With r2SCAN+rVV10, we obtain for a free-standing (0001) film of 10 cation layers cut from wurtzite (P63mc) GaN (2×2 cell, with 3 × (F⁻ added on the positive face and H⁺ added on the negative face) per 35 Å² cell) (remark: not checked against measurements) a mean bond length of N bound to 3 cations (at the polarization's negative face) of 1.88 Å, a mean Bader charge of N bound to 3 cations (at the polarization's negative face) of -1.60 e, a mean bond length of NH bound to 3 cations (at the polarization's negative face) of 1.96 Å and a mean Bader charge of NH bound to 3 cations (at the polarization's negative face) of -1.10 e.